First-principles data

Q: What does r²SCAN+rVV10 give for C7H9N2O4P (space group P-1)?
A: The average Bader volume of C is 10.7 Å^3, the average Bader volume of H is 3.7 Å^3, the average Bader volume of P is 2.9 Å^3, the average Bader volume of O is 17.5 Å^3 and the average Bader volume of N is 17.1 Å^3.

Task: estimate the r²SCAN+U result for Ba₂Cu₂CmNbO₈ (space group P4/mmm).
Answer: average Bader volume of Ba 21.8 Å^3, average Bader volume of Cu 10.0 Å^3, ⟨V_Bader⟩(Cm) 16.1 Å^3, average Bader volume of Nb 8.6 Å^3 and average Bader volume of O 12.4 Å^3

Q: What does r²SCAN+rVV10 give for Rb₃AcU₂Te₆ (space group C2/m)?
A: The average Bader volume of Rb is 30.2 Å^3, the average Bader volume of Ac is 27.6 Å^3, the average Bader volume of U is 25.1 Å^3 and the average Bader volume of Te is 52.8 Å^3.

Q: What does r2SCAN give for YTiP (space group P4/nmm)?
A: The average Bader volume of Y is 17.3 Å^3, the average Bader volume of Ti is 13.0 Å^3 and the average Bader volume of P is 26.3 Å^3.

Task: estimate the r2SCAN result for Ti₄Pt₃Cu₄ (space group Immm).
Answer: average Bader volume of Ti 9.8 Å^3, average Bader volume of Pt 20.6 Å^3 and average Bader volume of Cu 13.5 Å^3

Q: What does r2SCAN give for SrAg6In2 (space group P4/mmm)?
A: The average Bader volume of Sr is 21.4 Å^3, the average Bader volume of Ag is 20.5 Å^3 and the average Bader volume of In is 26.9 Å^3.

Task: estimate the r²SCAN+rVV10 result for Rb₆MnSe₄ (space group P6₃mc).
Answer: average Bader volume of Rb 29.8 Å^3, average Bader volume of Mn 15.4 Å^3 and average Bader volume of Se 46.0 Å^3

Q: What does r2SCAN give for Mn₂Ru (space group Fd3̄m)?
A: The average Bader volume of Mn is 11.1 Å^3 and the average Bader volume of Ru is 17.5 Å^3.